{"compound": "LiMg2Ni", "space_group": "Fm-3m", "system": "(111) surface, no spin", "method": "r²SCAN", "surface energy per unit area [J/m^2]": 0.99}